GLLB-SC gives AuK3Sn4 [Pmmn] a calculated band gap in GLLB-SC of 1.00 eV.